Simulation summary

crystal; symmetry; case; functional; remark; result
TiV3Rh12; Im-3m, no. 229; -; GGA-PBEsol; -; near-Fermi-level density of states (DOS, window half-width ≈ 0.4 eV) 0.723 states/eV per atom
SrCoNi3O8; R-3m, no. 166; -; GGA-PBEsol; -; "near-Fermi-level density of states (DOS, window half-width ≈ 0.4 eV) 0.585 states/eV per atom; spin polarisation near the Fermi level 32.75 %; Voigt–Reuss–Hill shear modulus 41.79 GPa; polycrystalline Young's modulus (Hill) 109.9 GPa; elastic constant C11 241.7 GPa; elastic constant C12 100.3 GPa"
Ta4Cr3C7; R3, no. 146; collinear up-up-down state; DFT-LDA; doubtful; "near-Fermi-level density of states (DOS, window half-width ≈ 0.4 eV) 0.450 states/eV per atom; largest local spin magnetic moment μ_spin 0.001 μB; total energy with respect to the solution started from parallel spins 0.030 meV per Cr atom"
MoSnPt3Se10; P3m1, no. 156; -; rVV10; -; near-Fermi-level density of states (DOS, window half-width ≈ 0.4 eV) 0.401 states/eV per atom
Sr2Fe3O5; Cmmm, no. 65; spins antiparallel between neighbouring (100) planes; r²SCAN; -; "near-Fermi-level density of states (DOS, window half-width ≈ 0.4 eV) 0.268 states/eV per atom; largest local spin magnetic moment μ_spin 3.531 μB; energy difference E − E(FM start) 21.57 meV per Fe atom"
MoNi9As2; P4/mmm, no. 123; -; GGA-PBEsol; -; near-Fermi-level density of states (DOS, window half-width ≈ 0.4 eV) 1.022 states/eV per atom
TiAu4Zn3; P4/mmm, no. 123; -; DFT-LDA; -; near-Fermi-level density of states (DOS, window half-width ≈ 0.4 eV) 0.475 states/eV per atom
Hf3Cu2AgS8; R-3m, no. 166; -; HSE; -; near-Fermi-level density of states (DOS, window half-width ≈ 0.4 eV) 0.253 states/eV per atom
Ni5Cu7; Cmmm; -; BEEF-vdW; -; "near-Fermi-level density of states (DOS, window half-width ≈ 0.4 eV) 0.884 states/eV per atom; spin polarisation near the Fermi level -22.25 %; largest local spin magnetic moment μ_spin 0.279 μB"
MoTe2; P21/m; +2.25% shear strain between [001] and [010]; rev-vdW-DF2; -; "near-Fermi-level density of states (DOS, window half-width ≈ 0.4 eV) 0.378 states/eV per atom; E(ε) − E(0) 1.087 meV/atom; τ 0.601 GPa"
HfSn3S4Se2Te2; Cm; -; r²SCAN+D3(BJ); -; near-Fermi-level density of states (DOS, window half-width ≈ 0.4 eV) 0.192 states/eV per atom
In2Al4N3Sb3; P3m1, no. 156; -; N12; -; near-Fermi-level density of states (DOS, window half-width ≈ 0.4 eV) 0.336 states/eV per atom
TiNbC; P3m1; P3m1 order with 25% unlike pairs; r²SCAN; -; "near-Fermi-level density of states (DOS, window half-width ≈ 0.4 eV) 0.707 states/eV per atom; total energy with respect to the P-3m1 configuration with 12% unlike-atom pairs 10.74 meV/atom"
Zr6IrBiSb; P-6, no. 174; -; GGA-PBEsol; -; near-Fermi-level density of states (DOS, window half-width ≈ 0.4 eV) 0.818 states/eV per atom
MnAl2; P4/mmm, no. 123; -; r²SCAN; -; "near-Fermi-level density of states (DOS, window half-width ≈ 0.4 eV) 0.481 states/eV per atom; spin polarisation near the Fermi level -32.91 %; largest local spin magnetic moment μ_spin 2.278 μB"
Hf4MoSi3; I4/mcm, no. 140; under biaxial strain of +1.6% in the (110) plane; r²SCAN; -; "near-Fermi-level density of states (DOS, window half-width ≈ 0.4 eV) 0.497 states/eV per atom; mean in-plane stress σ∥ (positive = tensile) 5.438 GPa"
Ba4CuAgAu2O8; I4/mmm, no. 139; under 7.5 GPa; vdW-DF; doubtful: the average over energy may be far from the value at the Fermi level itself, and can even change the other way; near-Fermi-level density of states (DOS, window half-width ≈ 0.4 eV) 0.614 states/eV per atom
NbW2MoS8; Pmm2; +3.6% shear strain between [001] and [100]; TASK; -; near-Fermi-level density of states (DOS, window half-width ≈ 0.4 eV) 0.248 states/eV per atom
V3S2Te4; P3m1, no. 156; spins antiparallel between neighbouring (11-20) planes; DFT-LDA; -; "near-Fermi-level density of states (DOS, window half-width ≈ 0.4 eV) 0.940 states/eV per atom; largest local spin magnetic moment μ_spin 0.005 μB"
Ag10Au2AlIn3; Pmmm; -; GGA-PBEsol; doubtful; near-Fermi-level density of states (DOS, window half-width ≈ 0.4 eV) 0.338 states/eV per atom
TiSn2Te6; R-3, no. 148; R-3 configuration, 33% heteroatomic pairs; MS-B86bl; -; near-Fermi-level density of states (DOS, window half-width ≈ 0.4 eV) 0.506 states/eV per atom
Fe3Co2PdNi6; Pmm2, no. 25; -; DFT-LDA; -; "near-Fermi-level density of states (DOS, window half-width ≈ 0.4 eV) 0.958 states/eV per atom; spin polarisation near the Fermi level -46.65 %; largest local spin magnetic moment μ_spin 2.789 μB"
NbW3Ni4Ge4; Pm; -; HSE; -; near-Fermi-level density of states (DOS, window half-width ≈ 0.4 eV) 0.296 states/eV per atom
Co2Pt5Ge3Si5; R3m, no. 160; -; DFT-LDA; -; near-Fermi-level density of states (DOS, window half-width ≈ 0.4 eV) 0.541 states/eV per atom
MnFe8Pd2Ni; Pmm2, no. 25; -1.2% [001] uniaxial strain; r²SCAN; -; "near-Fermi-level density of states (DOS, window half-width ≈ 0.4 eV) 0.736 states/eV per atom; spin polarisation near the Fermi level -58.86 %; largest local spin magnetic moment μ_spin 3.190 μB"
CaAs; P-62m, no. 189; -0.5% [0001] uniaxial strain; GGA-PBEsol; -; "near-Fermi-level density of states (DOS, window half-width ≈ 0.4 eV) 0.140 states/eV per atom; E(ε) − E(0) 0.163 meV/atom; uniaxial stress σ (positive in tension) -0.454 GPa"
Y2AsSb; P63/mmc, no. 194; -; DFT-LDA; -; near-Fermi-level density of states (DOS, window half-width ≈ 0.4 eV) 0.234 states/eV per atom
BaMo2O5; C2/m, no. 12; -; r²SCAN; -; near-Fermi-level density of states (DOS, window half-width ≈ 0.4 eV) 0.349 states/eV per atom
Pd7Ge2Si2; P3m1; -; r²SCAN; -; near-Fermi-level density of states (DOS, window half-width ≈ 0.4 eV) 0.307 states/eV per atom
Ta2Nb2Ru5Co; P-1, no. 2; -; GGA-PBEsol; doubtful: it relaxed to a cell whose proportions differ from the given one's by over 8%; "near-Fermi-level density of states (DOS, window half-width ≈ 0.4 eV) 0.643 states/eV per atom; Voigt–Reuss–Hill shear modulus 102.5 GPa; polycrystalline Young's modulus (Hill) 272.6 GPa; largest normal-mode wavenumber at the simulation cell's Brillouin-zone center 268.4 cm-1; total energy with respect to the Cm configuration with 80% unlike-atom pairs -0.049 meV/atom; VRH Poisson's ratio 0.330"
Ti8Ru3Ag; P4/mmm; -; DFT-LDA; -; near-Fermi-level density of states (DOS, window half-width ≈ 0.4 eV) 0.935 states/eV per atom
W2Ni6SiGe3; I4mm, no. 107; using the W2Ru6SiGe3 cell parameters; r²SCAN; -; near-Fermi-level density of states (DOS, window half-width ≈ 0.4 eV) 0.606 states/eV per atom